First-principles data

[PET-OMat-S (machine-learned potential)] Mg6GeO8 (Fm-3m, no. 225) (remark: without LO-TO splitting): highest-frequency Γ mode without LO–TO splitting = 581 cm⁻¹
[HSE06+D3(BJ)] VBrCl (P3m1, no. 156) (remark: not the ground state): magnetic moment per atom = 1.00 μ_B/atom
[AM05] LiAgLuBiTe4 (P2/m, no. 10): ΔH_f = -0.65 eV per atom
[r2SCAN] RbIrTe2 (P6_3/mmc, no. 194): ε(0) = 12.5
[r2SCAN] BeCd3S2Se2 (R3m, no. 160), -0.5% isotropic strain within the (10-10) plane: average volume per atom = 24.0 Å³ per atom
[PET-OMAD-S+D3(BJ) (machine-learned potential)] SrMg2N2 (P-3m1, no. 164), (0001) plane strained biaxially by +2%, remaining dimensions unchanged: elastic strain energy = 8.577 meV per atom, mean in-plane stress (negative in compression) = 4.769 GPa
[PBEsol] ZnAlNO (Pmc21): theoretical smallest direct gap = 2.320 eV
[PET-OMAD-S (machine-learned potential)] Ca4NBiTe (Cmcm): ΔH_f = -1.25 eV per atom
[AM05] ScZn2Al3 (P6/mmm, no. 191): DOS near E_F (about ±0.2 eV) = 0.461 states/eV per atom
[r2SCAN+rVV10] Ga4SiGe3Te4 (Cm, no. 8): average volume per atom = 27.4 Å³ per atom
[HSE06] Ge3CO8 (P1), on the lattice of Si3CO8 (remark: without LO-TO splitting): highest-frequency Γ mode without LO–TO splitting = 1164 cm⁻¹
[PBEsol] Mg3CdO4 (Pmmm, no. 47), -0.75% uniaxial deformation along [100]: ε(0) = 16.6
[HISS] HgGaAlS3Se (P1), -3% biaxial strain in the (010) plane: theoretical smallest direct gap = 2.945 eV
[PBEsol] CsNaSeF6 (P312, no. 149), -2% isotropic strain within the (0001) plane: average volume per atom = 19.8 Å³ per atom
[optB86b-vdW] AlW4 (I4/m, no. 87): theoretical band gap E_g = 0.00 eV
[PBEsol] PbGe5 (P6_3mc, no. 186): C33 = 110.0 GPa, C44 = 25.45 GPa, Hill-averaged Poisson ratio = 0.281, v_L (polycrystal) = 3.892 km/s, polycrystalline transverse sound velocity = 2.147 km/s, Debye temperature from elastic constants = 241.9 K